- Ba2RhNbO6 in P4/mmm: DFT-r2SCAN atomic volume 13.3 Å3/atom
- LiCuCdBr4 in I-4: DFT-PBE atomic volume 29.6 Å3/atom